Formula & Space group & Case & Method & Remark & Result \\
\hline
orthorhombic TiW$_{2}$HfO$_{8}$ (010) surface & Cmmm, no. 65 & t$_{film}$ = 3.4 Å & r²SCAN & - & work function φ 4.79 eV \\
orthorhombic MnLi$_{5}$NaCl$_{8}$ & Immm, no. 71 & - & PBE & - & polycrystalline shear modulus in the Voigt-Reuss-Hill approximation 14.44 GPa; Young's modulus E in the Hill approximation 36.51 GPa; ω$_{max}$(Γ) of the simulation cell 351.0 cm^-1; largest single-site spin moment (m$_{max}$) 4.356 μ_B; ΔE$_{mix}$ vs. Fm-3m Na$_{6}$MnCl$_{8}$ and Fm-3m Li$_{6}$MnCl$_{8}$ 9.707 meV per atom; Poisson's ratio (Voigt–Reuss–Hill average) 0.264 \\
orthorhombic MoP$_{2}$ (010) surface & Cmc2$_{1}$, no. 36 & t$_{film}$ = 11.2 Å & PBEsol & - & surface energy γ 1.57 J/m^2 \\
Bi2FeAlO6 & R3 & Pb substituting for Bi (site 1 of 2), 1 in 8 & PW91 & - & net spin magnetisation per cell 19 μ_B; largest single-site spin moment (m$_{max}$) 4.006 μ_B \\
rhombohedral InAg$_{2}$ (11-20) surface & R3m, no. 160 & t$_{film}$ = 7.6 Å & PBE & doubtful & average DOS within approximately ±0.2 eV of the Fermi level 0.301 states/eV per atom \\
trigonal GeC & P3m1, no. 156 & neutral vacant Ge site (site 4 of 5), 30-atom host supercell & HSE06 & - & computed occupied-unoccupied gap 0.717 eV; largest single-site spin moment (m$_{max}$) 0.473 μ_B \\
WMoS2Se2 & Pm & Cl substituting for S (site 2 of 4), 1 in 8 & r²SCAN+D3(BJ) & - & lattice parameter a 5.591 angstrom; cell length b 3.224 angstrom; length of lattice vector c 12.79 angstrom; average bond length at the dopant site (3 nearest neighbors) 2.510 angstrom; change in average atomic volume 0.051 % \\
PtCoOSe & R3m & - & PET-OMAD-S (machine-learned potential) & - & lowest Γ-point phonon frequency excluding acoustic modes (imaginary reported as negative) 168.7 cm^-1 \\